Computed values

Calculations on an O atom (neighbours Ga at 1.87 Å (which has 4 O), In at 2.15 Å (6 O), In at 2.19 Å (5 O), In at 2.62 Å (5 O); 2.85 Å from the defect) at interstitial H (charge -1; as H on metal; nearest metals In at 1.7 Å, Ga at 2.6 Å, Zn at 2.7 Å, Ga at 2.8 Å and Zn at 3.1 Å) in amorphous 2:1:3 indium-gallium-zinc oxide with r2SCAN ΔSCF (remark: not checked against measurements; a learned potential made the glass; usually not the lowest form at this charge; includes a lasting rearrangement of the glass; without the cell's charged background, about 0.2 eV higher per unit of positive charge) yield an O 1s core-level shift (CLS) from the mean O binding energy in the pristine film of 0.34 eV.
Calculations on an O atom (neighbours Zn at 1.95 Å (which has 4 O), Zn at 1.98 Å (4 O), In at 2.09 Å (5 O), In at 2.24 Å (6 O)) in low-density amorphous InGaZnO₄ (5.24 g/cm³) (quenched sample no. 6, free of defects) with r2SCAN ΔSCF (remark: not checked against measurements; a learned potential made the glass) yield an O 1s core-level shift (CLS) from the mean O binding energy in the pristine film of -0.22 eV.